{"formula": "monoclinic MnRb2S6Sc2", "sg": "C2/m, monoclinic", "xc": "DFT-r2SCAN", "energy of formation [eV per atom]": -1.6}
{"formula": "tetragonal Cl2CsCuF", "sg": "I4/mmm, tetragonal", "xc": "r2SCAN+U+rVV10", "energy of formation [eV per atom]": -1.7}
{"formula": "monoclinic C3H9Cl4SSb", "sg": "C2/c, monoclinic", "xc": "r2SCAN+rVV10", "energy of formation [eV per atom]": -0.5}
{"formula": "TlPd(SO4)2", "sg": "P-1", "xc": "DFT-r2SCAN", "energy of formation [eV per atom]": -1.2}
{"formula": "trigonal Cl6CsVY", "sg": "P312, trigonal", "xc": "r2SCAN+U+rVV10", "energy of formation [eV per atom]": -2.2}
{"formula": "hexagonal IrSi2Y6", "sg": "P-62m, hexagonal", "xc": "DFT-r2SCAN", "energy of formation [eV per atom]": -0.7}
{"formula": "orthorhombic NiSbY2", "sg": "Pnma, orthorhombic", "xc": "DFT-r2SCAN", "energy of formation [eV per atom]": -0.9}
{"formula": "Rh10GeAs4", "sg": "R-3m", "xc": "DFT-r2SCAN", "energy of formation [eV per atom]": -0.5}